First-principles data

Crystal	Symmetry	System	Functional	Remark	Result
TiRu2Al	P4/mmm	neutral Al-on-Ti antisite, 32-atom cell	r2SCAN+rVV10	-	density of states within about 0.4 eV of the Fermi energy 0.621 states/eV per atom
FeTa	Pm$\bar{3}$m	-	DFT (PBEsol)	-	density of states within about 0.4 eV of the Fermi energy 0.818 states/eV per atom; near-E$_{F}$ spin polarization 56.86 %; largest atomic spin magnetic moment 1.093 Bohr magnetons
TaNbN2	P321	C substituting for N (next to 2 Nb and 3 Ta), 1 in 18	DFT (PBEsol)	-	density of states within about 0.4 eV of the Fermi energy 0.101 states/eV per atom
Pt$_{2}$Co$_{7}$Fe$_{5}$	C2/m	neutral Fe-on-Co antisite defect (Fe$_{\mathrm{Co}}$) (next to 6 Co, 7 Fe and 1 Pt), 28-atom cell	vdW-DF	-	density of states within about 0.4 eV of the Fermi energy 0.874 states/eV per atom; near-E$_{F}$ spin polarization -58.79 %; total magnetization of the cell 53.52 Bohr magnetons; largest atomic spin magnetic moment 2.813 Bohr magnetons
Pd$_{4}$LaSr$_{3}$	P4/mmm	neutral Sr monovacancy (V$_{\mathrm{Sr}}$) (8-fold site), 32-atom cell	DFT (PBEsol)	-	density of states within about 0.4 eV of the Fermi energy 0.406 states/eV per atom
NiCo$_{3}$SiGe	Pmn2$_{1}$	-	DFT-LDA	-	density of states within about 0.4 eV of the Fermi energy 0.891 states/eV per atom; near-E$_{F}$ spin polarization -28.31 %; largest atomic spin magnetic moment 0.641 Bohr magnetons
Al$_{13}$Co$_{4}$	Pnnm	Ga incorporated on the Al sublattice (Ga$_{\mathrm{Al}}$) (site 8 of 15), 1 in 78	r2SCAN+rVV10	-	density of states within about 0.4 eV of the Fermi energy 0.292 states/eV per atom
Mn$_{2}$BaPAs	I4mm	Te incorporated on the As sublattice (Te$_{\mathrm{As}}$), 1 in 5	DFT (PBEsol)	doubtful: it relaxed to a cell whose proportions differ from the given one's by over 8%	density of states within about 0.4 eV of the Fermi energy 0.717 states/eV per atom; near-E$_{F}$ spin polarization -24.38 %; total magnetization of the cell 15.39 Bohr magnetons; largest atomic spin magnetic moment 1.637 Bohr magnetons
FeAl	Pm-3m	Ta substituting for Fe, 1 in 16	r2SCAN meta-GGA	doubtful	density of states within about 0.4 eV of the Fermi energy 0.500 states/eV per atom; near-E$_{F}$ spin polarization -54.52 %; total magnetization of the cell 20.38 Bohr magnetons; largest atomic spin magnetic moment 2.502 Bohr magnetons
AlMg$_{2}$Ca$_{3}$	Cmmm	neutral Al monovacancy (V$_{\mathrm{Al}}$), 36-atom cell	DFT (PBEsol)	-	density of states within about 0.4 eV of the Fermi energy 0.725 states/eV per atom
Sr2AgGeSi2	Fmmm	Al substituting for Si, 1 in 8	vdW-DF3-opt1	-	density of states within about 0.4 eV of the Fermi energy 0.291 states/eV per atom
SnZrS$_{2}$Te$_{2}$	P$\bar{3}$m1	neutral H in an interstitial position (H$_{\mathrm{i}}$), 24-atom cell	DFT-LDA	-	density of states within about 0.4 eV of the Fermi energy 0.480 states/eV per atom
La2Rh4InSn3	P-4m2	neutral In-on-Sn antisite (4-fold site), 30-atom cell	HSE06 hybrid DFT	-	density of states within about 0.4 eV of the Fermi energy 0.565 states/eV per atom
delafossite CoPtO$_{2}$	-	Ge incorporated on the Co sublattice (Ge$_{\mathrm{Co}}$), 1 in 7	DFT (PBEsol)	-	density of states within about 0.4 eV of the Fermi energy 0.393 states/eV per atom
TiFe2Al5	I4/mmm	Ga substituting for Al (13-fold site), 1 in 20	r2SCAN meta-GGA	doubtful: the cells may differ in a second way, such as a distortion that only some of them made, so their differences needn't come from the stated change	density of states within about 0.4 eV of the Fermi energy 0.477 states/eV per atom; near-E$_{F}$ spin polarization -42.56 %; total magnetization of the cell 17.17 Bohr magnetons; largest atomic spin magnetic moment 2.507 Bohr magnetons
AgIr$_{2}$Mg$_{6}$	P$\bar{3}$m1	-	OFR2	-	density of states within about 0.4 eV of the Fermi energy 0.391 states/eV per atom
Ti$_{2}$KF$_{7}$	Cmmm	neutral F monovacancy (V$_{\mathrm{F}}$) (site 1 of 3), 30-atom cell	HSE06 hybrid DFT	-	density of states within about 0.4 eV of the Fermi energy 0.021 states/eV per atom; near-E$_{F}$ spin polarization 99.27 %; total magnetization of the cell 7 Bohr magnetons; largest atomic spin magnetic moment 1.020 Bohr magnetons
Y2Ir6B	Fm-3m	-	DFT (PBEsol)	-	density of states within about 0.4 eV of the Fermi energy 0.497 states/eV per atom; Voigt–Reuss–Hill shear modulus 126.8 GPa; Hill-averaged Young's modulus 324.6 GPa; elastic stiffness constant C$_{11}$ 397.6 GPa; elastic stiffness constant C$_{12}$ 170.5 GPa; elastic stiffness constant C$_{44}$ 136.5 GPa
Pt$_{5}$Ca$_{2}$P$_{2}$	P4/mmm	Hf incorporated on the Ca sublattice (Hf$_{\mathrm{Ca}}$) (16-fold site), 1 in 8	MGGAC	-	density of states within about 0.4 eV of the Fermi energy 0.261 states/eV per atom
Au$_{2}$YMg$_{2}$	I4/mmm	Ag incorporated on the Au sublattice (Ag$_{\mathrm{Au}}$), 1 in 10	optB88-vdW	doubtful: the cell isn't fully relaxed	density of states within about 0.4 eV of the Fermi energy 0.531 states/eV per atom
Ga$_{2}$Cu$_{2}$ScY	P$\bar{3}$m1	Ti incorporated on the Sc sublattice (Ti$_{\mathrm{Sc}}$), 1 in 6	HSE06 hybrid DFT	-	density of states within about 0.4 eV of the Fermi energy 0.398 states/eV per atom
WTa$_{6}$C$_{7}$	C2/m	neutral W monovacancy (V$_{\mathrm{W}}$), 56-atom cell	HSE03	-	density of states within about 0.4 eV of the Fermi energy 0.263 states/eV per atom
Hf$_{2}$STe$_{3}$	Pm	P incorporated on the Te sublattice (P$_{\mathrm{Te}}$) (site 2 of 3), 1 in 12	BEEF-vdW	-	density of states within about 0.4 eV of the Fermi energy 0.218 states/eV per atom
Al$_{4}$CoFe$_{2}$	I4/mmm	neutral Co-on-Al antisite defect (Co$_{\mathrm{Al}}$), 28-atom cell	r2SCAN+rVV10	doubtful: the average over energy may be far from the value at the Fermi level itself, and can even change the other way	density of states within about 0.4 eV of the Fermi energy 0.570 states/eV per atom